Calculated properties

Compound  Case  Method  Remark  O 1s binding energy shift without final-state effects, relative to the O average in the defect-free film [eV]  Initial-state O 1s core-level binding energy shift relative to the same atom in the defect-free structure [eV]
amorphous InGaZnO4 (cooled at 3 K/ps)  O atom (bonded to 3 In and 1 Ga; 2.53 Å from the defect) at an O vacancy with one H 2.4 Å away (charge -1; as H on metal; the missing O was bonded to 2 Ga and 1 Zn; the metals nearest to the vacant site are Zn at 1.4 Å, Ga at 1.4 Å, Ga at 2.0 Å, Zn at 3.4 Å and Zn at 3.7 Å)  r2SCAN  not checked against measurements; a learned potential made the glass; it may ionize in a larger cell; metals trap two of the electrons, and in HSE06 such forms are almost never as stable as charge +1; without the cell's charged background, about 0.2 eV higher per unit of positive charge; with the core hole its sign may differ  0.21  -0.07
In-Ga-Zn oxide (amorphous, 3:1:1 metal atomic ratio)  O atom (bonded to 1 In and 2 Ga; 3.72 Å from the defect) at interstitial H (charge -1; as a hydroxyl; nearest metals Zn at 2.3 Å, In at 2.5 Å, Zn at 2.5 Å, In at 2.7 Å and In at 3.0 Å)  r2SCAN  not checked against measurements; a learned potential made the glass; metals trap two of the electrons, and in HSE06 such forms are almost never as stable as charge +1; without the cell's charged background, about 0.2 eV higher per unit of positive charge; with the core hole its sign may differ  -0.60  -0.50
amorphous In-Zn-O with In:Zn = 2:1  O atom (bonded to 3 In and 1 Zn; 3.05 Å from the defect) at an O vacancy with one H 3.8 Å away (charge -1; as H on metal; the missing O was bonded to 3 In and 1 Zn; the metals nearest to the vacant site are Zn at 1.8 Å, In at 1.8 Å, In at 2.2 Å, Zn at 2.9 Å and In at 3.2 Å)  r2SCAN  not checked against measurements; a learned potential made the glass; it may ionize in a larger cell; metals trap two of the electrons, and in HSE06 such forms are almost never as stable as charge +1; without the cell's charged background, about 0.2 eV higher per unit of positive charge; with the core hole its sign may differ  -0.13  0.25
Ga₂O₃ in the amorphous state  O atom (bonded to 3 Ga; 3.69 Å from the defect) at an O vacancy holding two H (charge 0; as two H on metals; the missing O was bonded to 3 Ga; nearest metals Ga at 1.6 Å, Ga at 2.0 Å, Ga at 2.1 Å, Ga at 3.0 Å and Ga at 3.6 Å)  r2SCAN  not checked against measurements; a learned potential made the glass; with the core hole its sign may differ  -0.81  -0.03